[HSE06] carbon dangling bond back-bonded to three silicon atoms near the interface of SiO2 on the polar basal faces of 4H-SiC (model #4), distance from interface 2 0.9 Å, within 4H-SiC, (000-1) C-face in contact with SiO2 (remark: one site in one model; shallow levels aren't counted): stable charge state q at E_F = E_V (4H-SiC) = 0.00 e, equilibrium charge state at E_F = E_C in 4H-SiC = -1 e